We ran DFT-r2SCAN on ZnMgSrBaN [Pmmm] (3/3 SL) and found that its average distance d_avg from Sr to the 2 nearest atoms is 2.733 angstrom.